Relaxed structures from a DFT study of As on O's site in HfZrO4 (P-1)

They can include metastable forms and reference structures, such as a clean host or a free molecule. Learned potentials proposed many of the starting structures, and made any amorphous part.

A periodic cell (AsHf24O95Zr24, charge +5), relaxed in r2SCAN:
144
Lattice="4.2063 -10.4216 -5.2528 -4.2767 -10.3946 5.2606 -6.9153 -0.0147 -10.4522" pbc="T T T"
Zr -3.642 -10.654 -14.192
O -2.482 -9.088 -12.99
O -4.322 -11.301 -12.283
O -4.292 -6.063 -12.262
Zr -0.937 -10.216 -12.006
Hf -3.096 -7.587 -11.587
Hf -3.171 -12.813 -11.549
O -4.868 -13.908 -11.265
O -4.819 -8.675 -11.299
O -6.728 -16.931 -10.55
O -6.734 -11.702 -10.583
O -1.608 -11.683 -10.597
O -6.689 -6.479 -10.569
O -6.7 -1.313 -10.581
O -2.072 -9.126 -10.367
O -3.956 -17.32 -9.694
O -3.945 -12.1 -9.692
O -3.863 -6.88 -9.72
Hf -5.512 -7.944 -9.493
Hf -5.6 -13.249 -9.401
Hf -0.495 -8.031 -9.382
Hf -5.684 -18.414 -9.311
Hf -5.807 -2.923 -9.325
Zr -7.864 -10.663 -9.005
Zr -2.713 -10.633 -8.971
Zr -7.875 -15.855 -8.943
Zr -2.7 -15.818 -8.93
Zr -7.885 -5.491 -8.92
Zr -2.661 -5.41 -8.935
O 0.65 -9.524 -8.65
O -4.408 -14.718 -8.639
O -4.589 -9.507 -8.564
O -4.374 -4.185 -8.631
O -6.367 -11.845 -7.963
O -1.163 -11.764 -7.982
O -1.107 -6.556 -7.97
O -6.229 -1.399 -7.99
O -6.276 -16.993 -7.943
O -6.265 -6.724 -7.939
O -6.706 -14.361 -7.755
O -1.63 -14.281 -7.729
O -1.659 -9.059 -7.737
O -6.758 -3.92 -7.723
O -7.028 -9.399 -7.24
O -3.454 -11.355 -7.069
O 1.676 -11.297 -7.066
O -3.443 -6.116 -7.087
O -3.442 -16.554 -7.049
O -8.578 -6.12 -7.009
O -8.699 -11.354 -6.947
Zr -5.093 -15.441 -6.735
Zr -4.998 -10.201 -6.671
Zr -0.053 -10.179 -6.742
Zr -5.08 -4.93 -6.738
Hf -7.284 -13.045 -6.423
Hf -2.273 -18.014 -6.256
Hf -2.232 -12.828 -6.313
Hf -2.209 -7.57 -6.331
Hf -7.293 -7.411 -6.241
O -3.957 -19.185 -5.987
O -3.983 -13.882 -6.008
O -9.078 -8.809 -5.97
O -3.911 -8.683 -5.975
O 1.148 -8.676 -6.028
O -3.901 -3.527 -5.972
O -9.056 -13.767 -5.854
As -7.951 -10.169 -5.839
O -5.814 -16.89 -5.331
O -0.708 -16.907 -5.325
O -6.017 -11.727 -5.269
O -0.7 -11.7 -5.348
O -0.66 -6.475 -5.346
O -5.775 -6.403 -5.317
O -6.31 -14.326 -5.125
O -1.187 -14.338 -5.114
O -1.167 -9.118 -5.104
O -6.267 -3.885 -5.104
O -1.141 -3.917 -5.126
O -6.204 -9.002 -4.984
O -3.062 -12.078 -4.46
O -2.979 -6.872 -4.458
O -3.066 -1.662 -4.532
O -3.057 -17.338 -4.426
O 2.119 -12.178 -4.441
O 2.112 -6.926 -4.437
Hf -4.698 -13.225 -4.117
Hf 0.388 -13.236 -4.134
Hf -4.607 -7.959 -4.067
Hf 0.398 -8.016 -4.134
Hf -4.712 -2.815 -4.122
Zr -1.835 -15.837 -3.705
Zr -1.803 -10.627 -3.708
Zr -1.789 -5.394 -3.697
Zr -6.766 -10.476 -3.467
O 1.56 -14.759 -3.434
O -3.551 -14.706 -3.406
O -8.62 -9.459 -3.36
O -3.519 -9.498 -3.363
O 1.579 -9.533 -3.445
O -3.5 -4.271 -3.38
O -0.256 -16.97 -2.712
O -5.305 -11.752 -2.671
O -0.224 -11.762 -2.74
O -5.339 -6.562 -2.692
O -0.191 -6.519 -2.718
O -0.887 -19.422 -2.523
O -0.742 -14.26 -2.499
O -5.864 -14.248 -2.494
O -0.706 -9.04 -2.465
O -0.68 -3.83 -2.5
O -5.801 -9.06 -2.391
O -7.777 -11.475 -1.992
O -2.568 -16.469 -1.794
O -2.511 -11.308 -1.791
O -2.53 -6.105 -1.801
Zr -4.28 -15.381 -1.494
Zr 0.813 -15.4 -1.519
Zr 0.872 -10.196 -1.528
Zr -4.252 -4.993 -1.497
Zr 0.897 -4.971 -1.543
Zr -4.179 -10.203 -1.429
Hf -1.446 -17.964 -1.065
Hf -6.488 -12.817 -1.07
Hf -1.359 -12.819 -1.094
Hf -1.345 -7.576 -1.08
Hf -1.417 -2.408 -1.098
O -3.078 -13.885 -0.755
O -3.074 -3.481 -0.774
O -3.019 -8.696 -0.731
O -4.959 -11.693 -0.088
O -0.309 -19.529 0.088
O -0.28 -14.336 0.117
O -0.28 -3.959 0.113
O -5.371 -9.125 0.155
O -0.226 -9.112 0.221
O -2.155 -12.103 0.82
O -2.115 -6.95 0.812
Hf -3.859 -13.215 1.092
Hf -3.836 -8.001 1.118
Zr -6.166 -10.605 1.484
O -2.614 -14.64 1.88
O -2.7 -9.53 1.899
O -4.552 -11.734 2.49
Zr -3.74 -10.214 3.619

A periodic cell (AsHf24O95Zr24, charge +5), relaxed in r2SCAN with forces of up to 0.11 eV/Å left:
144
Lattice="4.2063 -10.4216 -5.2528 -4.2767 -10.3946 5.2606 -6.9153 -0.0147 -10.4522" pbc="T T T"
Zr -3.626 -10.559 -14.133
O -2.476 -9.064 -12.993
O -4.325 -11.27 -12.28
O -4.294 -6.029 -12.25
Zr -0.936 -10.238 -11.989
Hf -3.173 -12.804 -11.549
Hf -3.153 -7.584 -11.544
O -4.87 -13.902 -11.282
O -4.862 -8.654 -11.272
O -6.731 -16.904 -10.57
O -6.713 -11.673 -10.562
O -1.588 -11.693 -10.593
O -6.696 -6.438 -10.562
O -2.057 -9.132 -10.384
O -3.975 -17.402 -9.721
O -3.909 -12.147 -9.679
O -3.902 -6.909 -9.669
Hf -5.598 -13.237 -9.409
Hf -5.594 -8.009 -9.371
Hf -0.504 -8.012 -9.407
Hf -5.734 -18.341 -9.346
Hf -5.749 -2.934 -9.269
Zr -2.744 -15.858 -8.972
Zr -7.804 -10.589 -8.951
Zr -2.711 -10.628 -8.951
Zr -7.887 -15.815 -8.944
Zr -7.863 -5.472 -8.924
Zr -2.679 -5.423 -8.948
O -4.453 -14.765 -8.682
O -4.455 -9.532 -8.65
O 0.638 -9.531 -8.711
O -4.377 -4.194 -8.612
O -6.287 -11.781 -7.958
O -1.145 -11.775 -7.968
O -1.112 -6.554 -7.983
O -6.308 -16.965 -7.95
O -6.242 -6.567 -7.941
O -6.23 -1.409 -7.925
O -6.718 -14.292 -7.764
O -1.656 -14.284 -7.753
O -1.635 -9.048 -7.753
O -6.761 -9.066 -7.699
O -6.768 -3.907 -7.721
O -3.465 -16.543 -7.071
O 1.679 -11.28 -7.11
O -8.617 -6.22 -7.052
O -3.429 -6.089 -7.064
O -3.457 -11.305 -7.035
O -8.573 -11.275 -6.92
Zr -5.127 -15.428 -6.751
Zr -0.057 -10.171 -6.769
Zr -5.132 -10.185 -6.744
Zr -5.121 -4.98 -6.727
Hf -7.263 -12.95 -6.417
Hf -2.291 -18.008 -6.3
Hf -2.245 -12.798 -6.33
Hf -7.306 -7.578 -6.315
Hf -2.237 -7.583 -6.345
O -3.969 -19.163 -6.065
O 1.136 -8.65 -6.062
O -3.978 -13.886 -6.039
O -3.967 -8.657 -6.041
O -3.929 -3.51 -5.998
O -9.006 -9.036 -5.882
O -9.036 -13.737 -5.847
O -0.73 -16.88 -5.366
O -0.663 -11.681 -5.353
O -0.678 -6.468 -5.359
O -5.841 -16.887 -5.337
O -5.941 -11.741 -5.255
O -5.825 -6.492 -5.344
O -6.314 -14.329 -5.137
O -1.15 -14.316 -5.119
O -10.381 -11.347 -5.125
As -8.691 -10.65 -5.146
O -6.263 -9.136 -5.085
O -1.173 -9.116 -5.131
O -6.277 -3.928 -5.119
O -1.131 -3.905 -5.137
O 2.325 -12.138 -4.543
O 2.105 -6.895 -4.453
O -3.055 -1.683 -4.521
O -3.052 -17.34 -4.448
O -3.009 -12.131 -4.441
O -2.991 -6.908 -4.448
Hf 0.383 -7.988 -4.159
Hf -4.688 -13.239 -4.144
Hf 0.406 -13.206 -4.142
Hf -4.648 -7.987 -4.143
Hf -4.734 -2.82 -4.139
Zr -1.846 -15.807 -3.725
Zr -1.801 -10.619 -3.731
Zr -1.797 -5.398 -3.721
Zr -6.621 -10.542 -3.514
O -8.723 -9.565 -3.468
O 1.593 -9.494 -3.451
O -3.562 -14.726 -3.422
O 1.596 -14.697 -3.447
O -3.557 -9.544 -3.423
O -3.512 -4.272 -3.413
O -0.182 -11.741 -2.757
O -0.266 -16.926 -2.748
O -5.239 -11.776 -2.659
O -5.356 -6.559 -2.734
O -0.19 -6.501 -2.73
O -0.906 -19.361 -2.604
O -5.87 -14.244 -2.504
O -0.725 -14.22 -2.522
O -0.714 -9.012 -2.517
O -0.688 -3.826 -2.53
O -5.799 -9.044 -2.448
O -7.72 -11.432 -2.003
O -2.569 -16.427 -1.804
O -2.466 -11.257 -1.78
O -2.534 -6.061 -1.822
Zr 0.829 -15.388 -1.551
Zr -4.293 -5 -1.551
Zr -4.294 -15.366 -1.503
Zr 0.847 -10.158 -1.526
Zr 0.91 -4.933 -1.527
Zr -4.156 -10.181 -1.443
Hf -1.498 -2.455 -1.178
Hf -1.467 -17.937 -1.085
Hf -6.499 -12.833 -1.064
Hf -1.342 -12.789 -1.08
Hf -1.329 -7.536 -1.112
O -3.071 -13.849 -0.767
O -3.038 -8.633 -0.793
O -3.111 -3.443 -0.825
O -4.952 -11.671 -0.075
O -0.346 -19.466 0.022
O -0.281 -14.321 0.098
O -5.376 -9.108 0.104
O -0.267 -9.098 0.122
O -0.249 -3.852 0.083
O -2.135 -12.054 0.847
O -2.133 -6.886 0.758
Hf -3.859 -7.913 1.037
Hf -3.828 -13.182 1.079
Zr -6.177 -10.59 1.453
O -2.617 -14.619 1.881
O -2.671 -9.419 1.852
O -4.507 -11.713 2.552
Zr -3.689 -10.084 3.458

A periodic cell (AsHf24O95Zr24, charge +7), relaxed in r2SCAN:
144
Lattice="4.2063 -10.4216 -5.2528 -4.2767 -10.3946 5.2606 -6.9153 -0.0147 -10.4522" pbc="T T T"
Zr -3.621 -10.656 -14.185
O -2.232 -9.087 -13.077
O -4.267 -11.255 -12.261
O -4.286 -6.043 -12.248
Zr -0.982 -10.286 -11.891
Hf -3.072 -7.56 -11.6
Hf -3.177 -12.829 -11.536
O -4.887 -13.872 -11.288
O -4.783 -8.65 -11.322
O -6.73 -16.926 -10.554
O -6.727 -11.692 -10.583
O -6.675 -6.473 -10.565
O -6.725 -1.314 -10.56
O -1.589 -11.693 -10.54
O -2.063 -9.132 -10.376
O -7.101 -9.119 -10.244
O -3.934 -12.109 -9.684
O -3.83 -6.873 -9.729
O -3.961 -17.363 -9.634
Hf -5.492 -7.914 -9.509
Hf -5.748 -18.281 -9.418
Hf -5.608 -13.234 -9.403
Hf -0.494 -8.01 -9.386
Hf -5.789 -2.879 -9.321
Zr -7.836 -10.631 -8.993
Zr -2.689 -10.649 -8.961
Zr -7.915 -15.829 -8.937
Zr -2.692 -15.808 -8.912
Zr -7.878 -5.459 -8.927
Zr -2.661 -5.382 -8.916
O -4.41 -14.718 -8.656
O 0.62 -9.553 -8.709
O -4.547 -9.503 -8.606
O -4.357 -4.155 -8.628
O -6.301 -16.961 -7.963
O -6.352 -11.833 -7.972
O -1.151 -11.779 -7.955
O -1.109 -6.583 -7.963
O -6.252 -6.684 -7.949
O -6.198 -1.402 -7.921
O -6.716 -14.346 -7.769
O -1.62 -14.286 -7.723
O -1.681 -9.071 -7.731
O -6.747 -3.905 -7.724
O -6.969 -9.341 -7.268
O -3.46 -11.382 -7.08
O -3.444 -6.112 -7.082
O -3.428 -16.507 -7.026
O 1.693 -11.262 -7.043
O -8.571 -6.06 -6.981
Zr -5.094 -15.414 -6.758
O -8.605 -11.264 -6.779
Zr -4.981 -10.21 -6.777
Zr -0.055 -10.19 -6.749
Zr -5.087 -4.924 -6.738
Hf -7.357 -13.044 -6.45
Hf -2.271 -17.996 -6.251
Hf -2.208 -12.839 -6.303
Hf -2.231 -7.589 -6.326
Hf -7.312 -7.368 -6.279
O -3.997 -19.14 -6.142
O -3.973 -13.885 -5.994
O -8.992 -8.772 -5.965
O -4.024 -8.666 -5.968
O 1.125 -8.667 -6.048
O -3.91 -3.502 -5.972
O -9.1 -13.767 -5.883
As -7.788 -10.081 -5.753
O -6.402 -11.42 -5.382
O -0.687 -16.911 -5.307
O -5.809 -16.837 -5.335
O -0.704 -11.696 -5.335
O -0.686 -6.492 -5.337
O -5.787 -6.427 -5.304
O -1.189 -14.342 -5.106
O -6.309 -14.186 -5.1
O -1.185 -9.127 -5.106
O -6.26 -3.893 -5.1
O -1.128 -3.929 -5.095
O -6.487 -9.024 -4.907
O -3.077 -12.073 -4.464
O -3.046 -17.364 -4.418
O 2.125 -12.172 -4.413
O -2.986 -6.92 -4.422
O 2.12 -6.94 -4.438
O -2.994 -1.748 -4.428
O -8.54 -10.507 -4.203
Hf -4.601 -13.334 -4.078
Hf 0.389 -13.217 -4.13
Hf 0.399 -8.023 -4.133
Hf -4.619 -7.949 -4.065
Hf -4.688 -2.839 -4.085
Zr -1.787 -15.862 -3.701
Zr -1.801 -10.623 -3.702
Zr -1.781 -5.41 -3.672
O -3.518 -14.761 -3.381
O 1.544 -14.759 -3.444
O -3.56 -9.525 -3.366
O 1.613 -9.521 -3.449
O -3.515 -4.333 -3.385
Zr -6.652 -10.56 -3.283
O -0.238 -16.977 -2.698
O -5.272 -11.852 -2.698
O -0.214 -11.75 -2.731
O -5.341 -6.568 -2.68
O -0.183 -6.53 -2.713
O -0.847 -19.44 -2.511
O -5.834 -14.298 -2.452
O -0.75 -14.25 -2.501
O -0.696 -9.046 -2.472
O -0.692 -3.828 -2.489
O -5.771 -9.043 -2.359
O -2.549 -16.479 -1.788
O -7.694 -11.335 -1.777
O -2.501 -11.308 -1.777
O -2.51 -6.105 -1.771
Zr -4.26 -15.415 -1.451
Zr 0.805 -15.365 -1.534
Zr 0.893 -10.192 -1.528
Zr -4.236 -5.001 -1.475
Zr 0.877 -4.968 -1.528
Zr -4.124 -10.182 -1.382
Hf -1.463 -17.994 -1.078
Hf -1.354 -12.82 -1.076
Hf -1.316 -7.577 -1.071
Hf -1.413 -2.392 -1.089
Hf -6.459 -12.877 -0.99
O -3.087 -3.454 -0.783
O -3.081 -13.878 -0.741
O -2.985 -8.7 -0.707
O -4.939 -11.688 -0.079
O -0.29 -19.516 0.071
O -0.28 -14.337 0.111
O -0.275 -3.942 0.128
O -5.354 -9.117 0.172
O -2.083 -6.959 0.84
O -2.12 -12.109 0.876
Hf -3.847 -13.196 1.121
Hf -3.81 -8.007 1.145
Zr -6.14 -10.598 1.508
O -2.63 -14.64 1.89
O -2.668 -9.542 1.916
O -4.514 -11.723 2.525
Zr -3.67 -10.214 3.67

A periodic cell (AsHf24O95Zr24, charge +6, atomic moments summing to 0.8 μB), relaxed in r2SCAN with forces of up to 0.12 eV/Å left:
144
Lattice="4.2063 -10.4216 -5.2528 -4.2767 -10.3946 5.2606 -6.9153 -0.0147 -10.4522" pbc="T T T"
Zr -3.64 -10.652 -14.193
O -2.451 -9.075 -13.003
O -4.309 -11.283 -12.28
O -4.287 -6.057 -12.262
Zr -0.962 -10.236 -12.002
Hf -3.092 -7.58 -11.592
Hf -3.179 -12.817 -11.549
O -4.883 -13.892 -11.275
O -4.819 -8.66 -11.309
O -6.734 -11.698 -10.586
O -1.599 -11.679 -10.595
O -6.692 -6.48 -10.577
O -6.709 -1.317 -10.569
O -6.72 -16.937 -10.549
O -2.068 -9.126 -10.376
O -3.951 -17.316 -9.676
O -3.941 -12.1 -9.695
O -3.858 -6.877 -9.72
Hf -5.514 -7.927 -9.504
Hf -5.604 -13.241 -9.403
Hf -0.499 -8.023 -9.393
Hf -5.685 -18.392 -9.329
Hf -5.82 -2.919 -9.329
Zr -7.848 -10.651 -9.011
Zr -2.697 -10.636 -8.985
Zr -7.88 -15.855 -8.944
Zr -2.699 -15.804 -8.921
Zr -7.898 -5.473 -8.938
Zr -2.664 -5.401 -8.931
O 0.636 -9.538 -8.684
O -4.409 -14.709 -8.642
O -4.573 -9.503 -8.588
O -4.371 -4.166 -8.634
O -6.368 -11.833 -7.959
O -1.161 -11.766 -7.98
O -6.262 -6.685 -7.955
O -1.109 -6.567 -7.971
O -6.224 -1.405 -7.976
O -6.271 -16.985 -7.946
O -6.712 -14.353 -7.763
O -1.628 -14.276 -7.729
O -1.672 -9.062 -7.741
O -6.765 -3.916 -7.73
O -6.999 -9.347 -7.294
O -3.46 -11.368 -7.088
O 1.681 -11.28 -7.056
O -3.444 -6.112 -7.085
O -3.431 -16.518 -7.033
O -8.581 -6.07 -7.007
O -8.645 -11.306 -6.802
Zr -0.057 -10.18 -6.751
Zr -5.099 -15.428 -6.743
Zr -4.983 -10.211 -6.734
Zr -5.078 -4.918 -6.746
Hf -7.325 -13.049 -6.428
Hf -2.276 -18.003 -6.257
Hf -2.229 -12.83 -6.311
Hf -2.221 -7.578 -6.337
Hf -7.303 -7.342 -6.269
O -3.984 -19.156 -6.069
O -3.998 -13.863 -6.003
O -9.036 -8.758 -5.992
O -3.971 -8.675 -5.976
O 1.14 -8.673 -6.042
O -3.9 -3.517 -5.971
O -9.086 -13.774 -5.873
As -7.839 -10.042 -5.832
O -5.817 -16.867 -5.331
O -0.701 -16.907 -5.317
O -0.713 -11.694 -5.347
O -6.217 -11.617 -5.269
O -0.678 -6.481 -5.349
O -5.772 -6.404 -5.316
O -6.315 -14.28 -5.117
O -1.198 -14.336 -5.114
O -1.18 -9.12 -5.113
O -6.267 -3.883 -5.108
O -1.136 -3.925 -5.115
O -6.336 -9.01 -5
O -3.091 -12.056 -4.471
O -3.03 -1.701 -4.484
O -3.056 -17.346 -4.427
O 2.117 -12.178 -4.434
O -2.983 -6.898 -4.441
O 2.114 -6.935 -4.44
Hf -4.674 -13.261 -4.097
Hf 0.38 -13.226 -4.137
Hf 0.395 -8.018 -4.143
Hf -4.611 -7.949 -4.074
Hf -4.702 -2.82 -4.114
Zr -1.821 -15.845 -3.707
Zr -1.809 -10.621 -3.708
Zr -1.791 -5.398 -3.69
O -8.663 -9.618 -3.517
O 1.581 -9.534 -3.454
O 1.536 -14.76 -3.447
O -3.543 -14.711 -3.402
Zr -6.757 -10.501 -3.376
O -3.538 -9.499 -3.365
O -3.513 -4.299 -3.387
O -0.253 -16.973 -2.709
O -5.302 -11.781 -2.667
O -0.228 -11.757 -2.74
O -5.341 -6.567 -2.689
O -0.194 -6.526 -2.723
O -0.866 -19.433 -2.517
O -5.857 -14.265 -2.48
O -0.754 -14.255 -2.5
O -0.709 -9.042 -2.474
O -0.689 -3.831 -2.501
O -5.799 -9.054 -2.396
O -7.751 -11.44 -1.897
O -2.562 -16.471 -1.795
O -2.51 -11.305 -1.782
O -2.525 -6.101 -1.787
Zr -4.275 -15.392 -1.481
Zr 0.796 -15.386 -1.521
Zr 0.874 -10.193 -1.533
Zr -4.251 -4.994 -1.491
Zr 0.888 -4.979 -1.549
Zr -4.165 -10.199 -1.416
Hf -1.445 -17.973 -1.068
Hf -1.362 -12.82 -1.088
Hf -1.342 -7.581 -1.082
Hf -1.421 -2.402 -1.097
Hf -6.47 -12.84 -1.035
O -3.085 -13.877 -0.754
O -3.09 -3.464 -0.786
O -3.013 -8.701 -0.722
O -4.945 -11.69 -0.075
O -0.287 -19.526 0.082
O -0.285 -14.337 0.114
O -0.294 -3.958 0.107
O -5.374 -9.123 0.155
O -0.218 -9.114 0.209
O -2.104 -6.967 0.827
O -2.134 -12.116 0.86
Hf -3.853 -13.212 1.106
Hf -3.829 -8.011 1.128
Zr -6.154 -10.603 1.499
O -2.624 -14.655 1.874
O -2.685 -9.552 1.908
O -4.533 -11.734 2.514
Zr -3.71 -10.219 3.646

A periodic cell (AsHf24O95Zr24, charge -3), relaxed in r2SCAN with forces of up to 0.19 eV/Å left:
144
Lattice="4.2063 -10.4216 -5.2528 -4.2767 -10.3946 5.2606 -6.9153 -0.0147 -10.4522" pbc="T T T"
Zr -3.52 -10.649 -14.185
O -2.608 -9.012 -12.992
O -4.304 -11.314 -12.258
O -4.358 -6.093 -12.253
Zr -0.889 -10.137 -12.121
Hf -3.146 -7.589 -11.551
Hf -3.123 -12.814 -11.548
O -4.864 -8.68 -11.256
O -4.846 -13.904 -11.236
O -6.714 -11.696 -10.562
O -1.577 -11.71 -10.584
O -6.694 -6.518 -10.577
O -6.678 -1.347 -10.569
O -2.065 -9.122 -10.384
O -4.372 -16.69 -10.091
O -3.912 -12.124 -9.673
O -3.896 -6.95 -9.647
Hf -5.927 -18.35 -9.451
Hf -0.469 -8.065 -9.367
Hf -5.592 -2.86 -9.359
Hf -5.617 -13.219 -9.338
Hf -5.616 -8.038 -9.341
Zr -2.682 -10.644 -8.981
Zr -7.801 -5.486 -8.962
Zr -2.852 -15.939 -8.925
Zr -7.924 -15.806 -8.927
Zr -7.854 -10.618 -8.914
Zr -2.699 -5.452 -8.927
O -4.429 -9.538 -8.668
O 0.723 -9.53 -8.584
O -4.417 -4.347 -8.636
O -4.424 -14.603 -8.522
O -6.369 -16.893 -7.957
O -6.267 -11.752 -7.952
O -1.112 -11.774 -7.978
O -1.117 -6.57 -7.955
O -6.191 -6.548 -7.968
O -6.218 -1.432 -7.925
O -1.621 -14.254 -7.726
O -6.801 -14.237 -7.696
O -1.613 -9.074 -7.747
O -6.767 -9.041 -7.701
O -6.74 -3.897 -7.704
O -8.586 -6.27 -7.236
O -8.567 -11.27 -6.977
O -3.403 -11.312 -7.043
O 1.686 -11.32 -7.035
O -3.421 -6.1 -7.007
O -3.425 -16.382 -6.911
Zr -5.133 -10.208 -6.762
Zr -5.195 -15.366 -6.707
Zr -0.044 -10.217 -6.743
Zr -5.181 -5.034 -6.719
Hf -2.315 -18.057 -6.344
Hf -7.414 -12.797 -6.297
Hf -2.258 -12.822 -6.316
Hf -2.238 -7.61 -6.314
Hf -7.491 -7.636 -6.154
O -9.122 -13.898 -6.004
O -3.979 -13.868 -5.98
O -3.909 -8.69 -6.044
O 1.099 -8.665 -6.048
O -9.257 -8.599 -6.05
O -3.952 -3.495 -6.028
O -3.889 -19.247 -5.79
O -5.796 -11.769 -5.359
O -5.834 -16.911 -5.322
O -0.679 -11.729 -5.347
O -5.873 -6.551 -5.306
O -0.683 -6.484 -5.34
O -6.128 -9.258 -5.175
O -6.31 -14.362 -5.078
O -1.165 -14.36 -5.099
O -1.158 -9.16 -5.116
O -6.269 -3.967 -5.084
O -1.139 -3.926 -5.12
O -3.04 -17.349 -4.405
O -8.157 -12.188 -4.416
O -3.001 -12.165 -4.414
O 2.135 -12.177 -4.432
O -3.002 -6.949 -4.424
O 2.086 -6.945 -4.426
O -3.003 -1.728 -4.445
Hf 0.438 -13.276 -4.124
Hf -4.718 -13.244 -4.119
Hf -4.703 -8.054 -4.111
Hf 0.418 -8.052 -4.134
Hf -4.723 -2.837 -4.138
Zr -1.827 -15.859 -3.714
Zr -6.872 -10.736 -3.698
Zr -1.781 -10.673 -3.71
Zr -1.812 -5.437 -3.711
O 1.615 -14.75 -3.401
O -3.555 -14.73 -3.397
O -3.448 -9.556 -3.444
O 1.588 -9.556 -3.444
O -3.513 -4.311 -3.422
As -7.926 -8.413 -3.279
O -0.275 -16.998 -2.758
O -5.302 -11.806 -2.679
O -0.185 -11.813 -2.726
O -0.229 -6.573 -2.734
O -5.302 -6.533 -2.721
O -0.784 -19.481 -2.517
O -5.884 -14.27 -2.465
O -0.689 -14.313 -2.453
O -0.702 -9.079 -2.493
O -0.727 -3.853 -2.502
O -5.576 -9.093 -2.411
O -2.609 -16.498 -1.811
O -7.693 -11.318 -1.846
O -2.477 -11.347 -1.801
O -2.535 -6.105 -1.821
Zr 0.978 -15.467 -1.466
Zr -4.299 -15.382 -1.493
Zr -4.183 -10.227 -1.469
Zr 0.898 -10.198 -1.526
Zr -4.29 -5.014 -1.523
Zr 0.853 -4.982 -1.52
Hf -1.465 -18.019 -1.142
Hf -6.525 -12.795 -1.058
Hf -1.315 -12.843 -1.071
Hf -1.351 -7.601 -1.101
Hf -1.358 -2.4 -1.07
O -3.066 -13.896 -0.767
O -3.016 -8.718 -0.774
O -3.045 -3.509 -0.771
O -0.012 -16.858 -0.176
O -4.936 -11.705 -0.079
O -4.918 -6.502 -0.109
O -0.508 -19.536 0.041
O -0.259 -9.128 0.129
O -0.244 -3.942 0.104
O -0.247 -14.32 0.166
O -5.359 -9.143 0.164
O -2.132 -6.916 0.725
O -2.127 -12.14 0.828
Hf -3.858 -13.199 1.106
Hf -3.827 -8.022 1.102
Zr -6.071 -10.618 1.552
O -2.71 -14.707 1.834
O -2.663 -9.525 1.83
O -4.49 -11.758 2.526
Zr -3.418 -10.188 3.774
